Computed values

InGa₄Sb₃Te₃ [Pmm2] by PET-OMat-S (machine-learned potential) => isotropic shear modulus μ (Hill approximation) 15.07 GPa, polycrystalline Young's modulus (Hill) 38.06 GPa, highest Γ-point phonon frequency of the simulation cell 212.0 cm-1, formation energy referenced to the Pmm2 phases of Ga₅Sb₃Te₃ and In₅Sb₃Te₃ 11.76 meV atom⁻¹, Poisson's ratio ν_H in the Hill approximation 0.262, speed of sound (longitudinal, polycrystalline) 3.007 km/s